Simulation summary

| crystal | case | functional | remark | lowest-energy charge state with the Fermi level at the In0.5Ga0.5As valence band edge [e] | stable charge state at the CBM of In0.5Ga0.5As [e] |
|---|---|---|---|---|---|
| As vacancy near the interface of pseudomorphic In0.5Ga0.5As on InP(001) | 0.8 Å into the In0.5Ga0.5As from interface 1, at a site bonded to 1 Ga + 3 In | TASK | one site in one model; shallow levels aren't counted | 1 | -1 |
| interstitial H in the near-interface region of the Al2O3/In0.5Ga0.5As(110) system | 6.0 Å into the amorphous Al2O3 from interface 2, the lower (110) face of In0.5Ga0.5As against Al2O3, bonded to 1 O at charge +1, bonded to 2 Al at charge -1 | DFT-HSE06 | one site in one model; shallow levels aren't counted; includes a wider rearrangement of the stack; its depth differs with its charge | 1 | -1 |